DFT results

When the aqueous cleavage of the Si-O bond of Si(OSi(OH)3)2F-OSi(OH)3 (a cluster model of SiO2) by F⁻ (plus 3 explicit H2O, etchant conc. 1 M, proceeding associatively) is calculated with ωB97M-V/C-PCM//B3LYP-D4 (remark: this method missed its lab check), the ΔG of the reactant complex vs. separated reactants (25 °C) is -22.9 kJ/mol, the ΔG(INT) vs. separated reactants (adduct, 25 °C) is 7.6 kJ/mol, the ΔG of TS2 vs. separated reactants (Si–O cleavage, 25 °C) is 49.5 kJ/mol and the free energy of the product complex with respect to the isolated reactants at 25 °C is 11.6 kJ/mol.